DFT results

DFT-HSE06 predicts that ordered In0.75Ga0.25N (I-42m, tetragonal) ((001) biaxial strain, ε_∥ = +3%, ε_⊥ = 0) has a calculated energy gap of 0.65 eV.

DFT-PBEsol predicts that K2TeS2 (Cmc21, orthorhombic) (at the lattice parameters of Rb2TeS2) has a calculated energy gap of 0.90 eV.

Measurements on ZrSe2 (phase not stated) find a band gap of 1.2 eV (single crystal, 298 K, indirect, E perpendicular to c, optical transmission). DD-r2SCANH predicts that zirconium diselenide (ZrSe2) (I-42d, tetragonal) has a calculated energy gap of 2.84 eV.

DD-r2SCANH predicts that AlB2N3 (Cm) has a calculated energy gap of 4.79 eV.

DFT-r2SCAN predicts that ScBa2AsS5O (I4mm, tetragonal) has a calculated energy gap of 0.00 eV.

As measured, unstrained AgAlS2 (chalcopyrite, I-42d) has a band gap of 3.13 eV. DFT-PBEsol predicts that chalcopyrite silver aluminum disulfide (+1.2% biaxial strain parallel to (110)) has a calculated energy gap of 1.76 eV.

DFT-HSE06 predicts that Cu2MgGeSe4 (I-42m, tetragonal) (+3% axial strain along [001] at fixed cross-section) has a calculated energy gap of 1.19 eV.

Measurements on ZrSSe (P-3m1) find a band gap of 1.46 eV (single crystal, n-type, approximate). HSE06+D3(BJ) predicts that ZrSSe (P3m1, trigonal) (at 3 GPa) has a calculated energy gap of 0.98 eV.

r2SCAN0 gives GaIn5As3Sb3 (P3m1, trigonal) a calculated energy gap of 0.59 eV.

PBEsol+SOC gives Ag5Sc (P4/mmm, tetragonal) a calculated energy gap of 0.00 eV.

HSE06+D3(BJ) gives YHBr2 (P63/mmc) a calculated energy gap of 4.54 eV.

evGW0@r2SCAN predicts that Ag4Ge2S4TeSe (Cm, monoclinic) has a calculated energy gap of 1.45 eV.

Measurements on unstrained MgSe (zinc blende, F-43m) find a band gap of 4.05 eV (300 K). DFT-HSE06 predicts that zinc-blende MgSe (F-43m) (+3% biaxial strain in the (110) plane, other dimensions held) has a calculated energy gap of 3.26 eV.

HSE03 gives YLaCd4 (F-43m, cubic) (at the lattice parameters of Mg4LaY) a calculated energy gap of 0.00 eV.

DFT-HSE06 gives GaNbO4 (F-43m) a calculated energy gap of 6.57 eV.

DFT-HSE06 predicts that Al2GaBAs4 (R3m, rhombohedral) has a calculated energy gap of 1.03 eV.